DFT results

crystal  space group  case  functional  avg. NN distance r<sub>NN</sub> [Å]  slab thickness between the outermost nuclei [Å]  closest atom–atom distance [Å]
Mn<sub>3</sub>Si  Fm-3m, no. 225  (110) facet, t<sub>film</sub> = 7.9 Å  DFT (PBEsol)  2.399  6.116  2.384